DFT results

At the PBEsol level, Ga substituting for Al (site 2 of 3) in Pt2NiAl3 in R3m (4.76% Ga) shows a N(E) within ~0.4 eV of EF of 0.502 states/eV per atom.
According to AM05+SOC, PtCoO₂ delafossite has a N(E) within ~0.4 eV of EF of 0.311 states/eV per atom.
At the HISS level, Cd substituting for Pt in L12 CrPt3 in Pm-3m (1 in 24) shows a N(E) within ~0.4 eV of EF of 0.426 states/eV per atom, a spin polarization near the Fermi level of 6.35 %, a total spin magnetic moment of the cell of 33.17 μ_B and a highest spin moment of any atom of 3.477 μ_B.
According to HISS, Heusler NbRu₂Al has a N(E) within ~0.4 eV of EF of 0.011 states/eV per atom.
According to PBEsol, tin incorporated on the antimony sublattice in A15 V₃Sb (on 1 of 8 sublattice sites) has a N(E) within ~0.4 eV of EF of 0.943 states/eV per atom.
At the OFR2 level, La₃Se₂S in P-3m1, no. 164 shows a N(E) within ~0.4 eV of EF of 0.620 states/eV per atom.
At the PBEsol level, La₂Pd₆B in P-3m1, no. 164 shows a N(E) within ~0.4 eV of EF of 0.331 states/eV per atom.
According to HSE03, neutral interstitial oxygen in RuI₃ in P6₃/mcm, no. 193 (24-site supercell) (remark: doubtful: the cells may differ in a second way, such as a distortion that only some of them made, so their differences needn't come from the stated change) has a N(E) within ~0.4 eV of EF of 0.166 states/eV per atom.
According to LDA, CrIr₇ in Fm-3m, no. 225 has a N(E) within ~0.4 eV of EF of 0.913 states/eV per atom, a spin polarization near the Fermi level of 9.23 % and a highest spin moment of any atom of 1.165 μ_B.
At the r2SCAN level, neutral interstitial hydrogen in CoCrFeO₄ in Imma, no. 74 (28-site supercell) (remark: not the ground state) shows a N(E) within ~0.4 eV of EF of 0.133 states/eV per atom, a spin polarization near the Fermi level of -39.41 %, a total spin magnetic moment of the cell of 43 μ_B and a highest spin moment of any atom of 3.841 μ_B.
According to optB88-vdW, YRh₄Ge₂ in P4₂/mnm, no. 136 has a N(E) within ~0.4 eV of EF of 0.690 states/eV per atom.
At the HSEsol level, Sr₅Bi₃O in Fmmm, no. 69 (remark: doubtful: the cell's symmetry or starting geometry may have kept it from a lower structure) shows a N(E) within ~0.4 eV of EF of 0.243 states/eV per atom.
At the HISS level, Pd₅Si in Cmcm, no. 63 shows a N(E) within ~0.4 eV of EF of 0.408 states/eV per atom.
At the optB86b-vdW level, Ru3Rh2CoAl6 in Immm shows a N(E) within ~0.4 eV of EF of 0.461 states/eV per atom.
At the r2SCAN+rVV10 level, cadmium incorporated on the palladium sublattice in La₂CoPdC in P4/mmm, no. 123 (on 1 of 6 sublattice sites) shows a N(E) within ~0.4 eV of EF of 0.515 states/eV per atom.
At the LDA level, Mg₃ScNi₄ in P4/mmm, no. 123 (remark: doubtful: the average over energy may be far from the value at the Fermi level itself, and can even change the other way) shows a N(E) within ~0.4 eV of EF of 0.535 states/eV per atom.